Computed values

CuAlC2O6 [R-3], -0.75% biaxial strain in the (0001) plane; HSE03; computed band gap: 3.12 eV